First-principles data

Q: What does r2SCAN-D4//ωB97X-D3(BJ) give for gaseous CF2=C=CF2 (name: tetrafluoroallene) (remark: this method's mean absolute error is over its lab check's limit)?
A: The vertical ionization energy is 10.64 eV and the adiabatic electron affinity is 0.72 eV.

Q: What does PBE0-D3(BJ) give for the gas-phase reaction AsCl3 → AsCl2 + Cl?
A: The As-Cl distance to the leaving ligand in the reactant is 2.168 Å, the total Wiberg-Mayer bond order to the leaving ligand is 0.92, the relaxed force constant of the bond that breaks is 226 N/m, the Bader charge on the leaving ligand in the reactant is -0.46 e and the electronic dissociation energy to unrelaxed fragments is 314 kJ/mol.

Q: What does r2SCAN+rVV10 give for Si dangling bond back-bonded to two Si and one O near the interface of the HfO2/SiO2/Si(001) stack (0.5 Å into the Si from interface 4, the lower (001) face of Si against SiO2, total charge 0, reaction: Si-H + H2O → Si-OH + H2) (remark: one path at one site in one model; not checked against measurements)?
A: The energy of the initial state relative to the neutral passivated site alone and H2O in the gas is -1.58 eV.

Q: What does transition-state theory on optB88-vdW//r2SCAN+rVV10 give for acetic acid adsorbed on TiN(111) terminated by a full O overlayer where the next N plane would sit, with one H per three O (0.93 nm² cell) (remark: not checked against measurements)?
A: The Arrhenius activation energy of molecular desorption (250 °C) is 0.90 eV, the log10 of the rate constant of molecular desorption in s⁻¹ (150 °C) is 6.4, the log10 of the rate constant of molecular desorption in s⁻¹ (250 °C) is 8.5, the log10 of the rate constant of molecular desorption in s⁻¹ (350 °C) is 9.9 and the log10 of the rate constant of molecular desorption in s⁻¹ (450 °C) is 10.9.

Task: estimate the PBEsol result for perovskite SrHfO3 with 1 Sc for Hf and 1 Nb for Hf in 8 formula units (lowest arrangement found, stress-free, space group P-1, pseudocubic axes a ≤ b ≤ c) (remark: the same calculation in PBEsol on the r2SCAN+rVV10 structure missed its lab check).
Answer: optical permittivity along a 4.56, optical permittivity along b 4.59 and optical permittivity along c 4.60

Q: What does r2SCAN+rVV10 give for the reaction Zn-O + HF → Zn-F + H-O of one molecule with one Zn-O bond in amorphous-phase InGaZnO4 (at one 2 Å bond picked for a low transition state, with the attacked Zn bonded to 4 O, and the leaving O to 1 Ga, 2 Zn and 1 In at angles of 111°, 120° and 122° to the bond) (remark: a learned potential made the glass)?
A: The computed gap of the cell at Γ (before the molecule comes) is 1.32 eV.

Task: estimate the r2SCAN+rVV10 result for C on Zn's site in ZnTe (F-43m).
Answer: distance from the C atom to its nearest neighbour, Zn (charge -2) 1.92 Å, displacement of the C atom from the lattice site (charge -2) 2.57 Å, distance from the C atom to its nearest neighbour, Zn (charge -3) 1.92 Å and displacement of the C atom from the lattice site (charge -3) 2.61 Å

Task: estimate the RPBE//rev-vdW-DF2 result for the reaction CO* → C* + O* on Ni/Si-terminated NiSi(111) precovered with 13.0 Si per nm² (1.16 nm² cell) (remark: the surface itself rearranges; the clean surface was searched harder than the layer).
Answer: energy of the transition state less that on the clean surface, both relative to the gas 0.40 eV